First-principles data

r²SCAN+rVV10 run on InP0.111Sb0.889 [F-43m], random alloy finished: average In–P nearest-neighbor distance = 2.60 Å, average In–Sb nearest-neighbor distance = 2.82 Å